Simulation summary

crystal	functional	remark	result
LaS (100) (Fm-3m)/Zr (0001) (P6_3/mmc) junction, fit 2	r2SCAN+rVV10	-	work of separation (WoS) 1.78 J/m2; minimum interfacial distance 2.65 angstrom; work function of LaS minus that of Zr -2.35 eV
Ti (0001) (P6_3/mmc)/ZnS (111)A (F-43m) junction, fit 2	r2SCAN+rVV10	this method failed a lab check: work of separation	work of separation (WoS) 2.63 J/m2
CaMg2N2 (0001) (P-3m1)/LaSb5O12 (10-11) (R-3m) junction	r2SCAN+rVV10	-	work of separation (WoS) 1.82 J/m2; minimum interfacial distance 1.94 angstrom; interface dipole Δ -2.10 eV
BaTe (100) (Fm-3m)/Ba4As2O (001) (I4/mmm) junction, fit 2	r2SCAN+rVV10	-	work of separation (WoS) 0.359 J/m2; minimum interfacial distance 3.45 angstrom; interface dipole Δ 0.528 eV
ZnS (110) (F-43m)/ZnAl2Se4 (001) (I-4) junction, fit 4	r2SCAN+rVV10	-	work of separation (WoS) 0.216 J/m2; minimum interfacial distance 2.21 angstrom; interface dipole Δ -0.900 eV
P4/n SrBr2(110) on P63/mmc InSe(0001)	r2SCAN+rVV10	-	work of separation (WoS) 0.191 J/m2; minimum interfacial distance 3.43 angstrom; interface dipole Δ 0.211 eV
PbTe (111) (Fm-3m)/PbBr2 (001) (Pnma) junction	r2SCAN+rVV10	-	work of separation (WoS) 0.355 J/m2; minimum interfacial distance 3.19 angstrom; interface dipole Δ 0.266 eV
Co (0001)/TiN (110) (rock salt type) stack	r2SCAN+rVV10	-	interfacial cleavage energy 3.31 J/m2; adhesion energy Wad (capped at twice the metal's surface energy) 3.31 J/m2; wetting angle 72.5 degrees; interface distance d_int 1.93 angstrom
BL ZrTeSe4	r2SCAN+rVV10	this method failed a lab check: work of separation	reversible work of separation per unit interface area 0.276 J/m2
Mg2Si (111) (Fm-3m)/Rb2Te (111) (Fm-3m) junction	r2SCAN+rVV10	-	work of separation (WoS) 0.294 J/m2; minimum interfacial distance 3.02 angstrom; interface dipole Δ 1.82 eV
ZnSe (110) (F-43m)/LaScO3 (001) (Pnma) junction, fit 2	r2SCAN+rVV10	-	work of separation (WoS) 1.12 J/m2; minimum interfacial distance 1.94 angstrom; interface dipole Δ 1.17 eV
I-42d AgGaS2(103) on I-42d AgGaSe2(103)	r2SCAN+rVV10	-	work of separation (WoS) 1.33 J/m2; minimum interfacial distance 2.29 angstrom; interface dipole Δ -0.369 eV
Fe (110)/MgF2 (101) (rutile type) stack	r2SCAN+rVV10	this method failed a lab check: a work of adhesion's change between two substrates	interfacial cleavage energy 0.790 J/m2; adhesion energy Wad (capped at twice the metal's surface energy) 0.790 J/m2; wetting angle 136 degrees
BaTiO3 (100) (P4mm)/CdS (10-10) (P6_3mc) junction	r2SCAN+rVV10	-	work of separation (WoS) 0.752 J/m2; minimum interfacial distance 2.22 angstrom; interface dipole Δ -0.834 eV
CuI (110) (F-43m)/PbZrO3 (100) (Pbam) junction, fit 2	r2SCAN+rVV10	-	work of separation (WoS) 0.533 J/m2; minimum interfacial distance 1.94 angstrom; interface dipole Δ 0.555 eV
Ac (111) (Fm-3m)/KNdTe2 (0001) (R-3m) junction	r2SCAN+rVV10	this method failed a lab check: work of separation	work of separation (WoS) 0.248 J/m2